Computed values

According to HSE06 ΔSCF on r2SCAN+rVV10 geometries, a surface Hf atom (bonded to 6 O, and to O of the adsorbate; 1.6 Å below the adsorbate-free surface's top heavy atom; one of 2 alike) beside the adsorbed product of the step O-Ti(OiPr)3* + H2O → O-Ti(OH)(OiPr)2* + iPrOH (earlier: Ti(OiPr)4 binds at O-H and loses OiPr as iPrOH) on hydroxylated m-HfO2(-111) with terminal and bridging OH coverages of 2.3 and 2.3 nm⁻² (coverage 0.76 per nm²) (remark: its lab check passed, but had no case like this; the product may have lower forms; less sure for a transition metal in a compound) has a core-level Hf 4f7/2 binding-energy shift (relative to the substrate's own line) of 0.15 eV.